Ta$_{2}$Co (I4/mcm, #140), Ni dopant on a Co site, 1 in 8; DFT (r2SCAN); DOS within ~0.4 eV of E$_{F}$ 0.859 states/eV per atom